Computed values

| formula | symmetry | system | functional | result |
|---|---|---|---|---|
| BaGa4O7 | Pmn21 | - | HSE | electronic permittivity 3.13; refractive index 1.77; birefringence 0.013; reflectance below the gap 0.077; electronic polarisability 16.9 Å³ per formula unit |
| ErNaO₂ | C2/c, no. 15 | at T = 600 K | r²SCAN | lattice thermal conductivity 2.7 W/(m K); isotopically pure lattice thermal conductivity 2.7 W/(m K); lattice thermal conductivity in 100 nm grains 2.1 W/(m K); lattice thermal diffusivity 0.89 mm²/s; isochoric heat capacity 3.01 MJ/(m³ K); heat capacity weighted anharmonic linewidth percent of frequency 5.1 |
| Ca2Ti2SnO8 | C2/m | - | r²SCAN | isochoric specific heat at 298 K 0.582 J/(g K) |
| Li2Sn(OH)6 | P21/c | electrons | r2SCAN+SOC | Seebeck coefficient at 300 K (doping 1e+18 per cm³) -404 μV/K; Seebeck coefficient at 300 K (doping 1e+19 per cm³) -212 μV/K; Seebeck coefficient at 300 K (doping 1e+20 per cm³) -67 μV/K |
| BiGaBa₂O | P2₁/m, no. 11 | - | r2SCAN+rVV10 | highest phonon frequency 514 cm-1; highest longitudinal phonon frequency at gamma 514 cm-1; mean phonon frequency 139 cm-1; Debye temperature of the mean phonon frequency 266 K; widest phonon gap 140 cm-1; zero point energy 25.8 meV/atom |
| CdDyCsSe₃ | Cmcm, no. 63 | - | r2SCAN+rVV10 | rms displacement along one axis at 298 K (Cs) 0.154 Å; rms displacement along one axis at 298 K (Dy) 0.104 Å; rms displacement along one axis at 298 K (Cd) 0.120 Å; rms displacement along one axis at 298 K (Se) 0.108 Å |
| Ga₈SbAs₇ | F4̄3m, no. 216 | at T = 300 K | r²SCAN | median free path (heat carriers) 240 nm; median speed (heat carriers) 2.5 km/s; median lifetime (heat carriers) 83 ps |
| SrCo₃P₃O₁₂ | Imma, no. 74 | - | r2SCAN+U | rms displacement along one axis at 0 K (Sr) 0.042 Å; rms displacement along one axis at 0 K (Co) 0.040 Å; rms displacement along one axis at 0 K (P) 0.039 Å; rms displacement along one axis at 0 K (O) 0.056 Å |
| BiS₂ (bismuth disulfide) | C2/m, no. 12 | - | HSE06+SOC | undoped Seebeck coefficient (600 K) 129 μV/K; undoped Seebeck coefficient (900 K) 132 μV/K |
| WFe₂Ba₃O₉ | P6₃mc, no. 186 | - | r2SCAN+U | rms displacement at 298 K (Ba, c) 0.086 Å; rms displacement at 298 K (Ba, perpendicular to c) 0.080 Å; rms displacement at 298 K (Fe, c) 0.066 Å; rms displacement at 298 K (Fe, perpendicular to c) 0.071 Å; rms displacement at 298 K (W, c) 0.058 Å; rms displacement at 298 K (W, perpendicular to c) 0.063 Å |
| Ta₆Sr₃Si₄O₂₆ | P6̄2m, no. 189 | electrons | HSE06+SOC | Seebeck coefficient at 300 K (doping 1e+18 per cm³) -636 μV/K; Seebeck coefficient at 300 K (doping 1e+19 per cm³) -437 μV/K; Seebeck coefficient at 300 K (doping 1e+20 per cm³) -238 μV/K; Seebeck coefficient at 300 K (doping 1e+21 per cm³) -35 μV/K |
| Na(H3PO4)(HSO4) | P21 | - | r2SCAN+rVV10 and r2SCAN | elastic constant (C11) 46.7 GPa; elastic constant (C12) 28.0 GPa; elastic constant (C13) 19.2 GPa; elastic constant (C22) 46.7 GPa; elastic constant (C23) 21.9 GPa; elastic constant (C33) 38.7 GPa |